a single Ta adatom at an A step (with a square microfacet) of Rh(111)
functional: PBEsol
remark: the adatom is metastable, as it's lower once it enters or rearranges the surface
distance to the nearest Rh atom (at the step's foot): 2.42 Å
Bader charge (at the step's foot): 1.18 e
magnitude of its Hirshfeld spin moment (at the step's foot): 0.00 μB